Calculated properties

At the r²SCAN+SOC level, orthorhombic Al₂C₂Hf₅Zr (Amm2, orthorhombic) (remark: doubtful: it includes the strain energy of another functional's geometry) shows a Zr₃AlC–Hf₃AlC mixing energy (Cmcm endmembers as reference) of 0.166 meV per atom.
According to HSE12s, monoclinic Al₂C₂Hf₃Zr₃ (Cm, monoclinic) (remark: doubtful: it includes the strain energy of another functional's geometry) has a Zr₃AlC–Hf₃AlC mixing energy (Cmcm endmembers as reference) of -0.455 meV per atom.